{"formula": "BiCl3 (solid)", "case": "molecular crystal, space group Pnma", "xc": "rev-vdW-DF2", "remark": "the crystal's bond lengths may be wrong, to judge by measurements", "mean Bi-Cl bond length [Å]": 2.616, "shortest intermolecular Cl-Cl contact [Å]": 3.39, "shortest intermolecular Bi-Cl contact [Å]": 3.01}